Calculated properties

TaNb3V2N6 (P3m1, No. 156) / SCAN / density of electronic states g(E) within roughly 0.4 eV on either side of the Fermi level: 0.144 states/eV per atom
Mg3Cd3Zn2S8 (C2/m, No. 12), at 1.5 gigapascals / HSE06@PBE / calculated bandgap: 1.7 eV